According to r²SCAN, the monoclinic Cd<sub>2</sub>Sn<sub>3</sub>O<sub>8</sub> (100) surface (No. 12) (10.6 Å slab) has a calculated minimum vertical band gap of 2.244 eV.
At the rev-vdW-DF2 level, a sheet of monoclinic ordered SnS<sub>0.25</sub>Se<sub>0.5</sub>Te<sub>0.25</sub> (No. 6) (2 ML) (remark: doubtful) shows a conduction band minimum below the vacuum level of 4.1 eV.
According to GGA-PBE, the orthorhombic TiCoSi (100) surface (No. 62) (6.1 Å slab) has a work function φ of 4.6 eV.
According to SevenNet-l3i5 (machine-learned potential), a niobium substitutional on titanium in D022 titanium trialuminide (No. 139) (1/9 substitution) has a substitutional energy of 0.0 eV.
At the HSE06@PBE level, the Ruddlesden-Popper barium orthoplumbate (001) surface (19.9 Å slab) (remark: doubtful: the step to a band edge, which was taken from another method's bands, may not hold here) shows an ionisation energy of 5.0 eV.
At the r²SCAN+SOC level, In substituting for Pb in Ag5Pb2O6 (P-31m) (1 in 4) shows an electronic density of states near the Fermi level (within about 0.4 eV) of 0.061 states/eV per atom.
At the AM05 level, tetragonal NbPO<sub>5</sub> (niobium oxide phosphate) (No. 129) (remark: doubtful: it includes the strain energy of another functional's geometry) shows a ΔH<sub>f</sub> of -2.5 eV/atom.
According to MACE-MPA-0+D3(BJ) (machine-learned potential), a neutral Na vacancy in orthorhombic NaO4Cl (Cmcm) (36-atom cell, from the pure elements) has an energy of formation of 4.8 eV.